| Compound | Symmetry | System | Theory | Theoretical bandgap energy [eV] |
|---|---|---|---|---|
| CH4 | I-43m | - | LDA | 7.6 |
| BaSrGa₂F₁₀ | Imm2, no. 44 | - | r2SCAN | 5.9 |
| La₄SbS₇ | P4̄m2, no. 115 | - | r2SCAN+SOC | 0.0 |
| C₂F₆Hg₂O₆S₂ | P1̄, no. 2 | at 1.5 GPa | DD-RSH-CAM | 6.7 |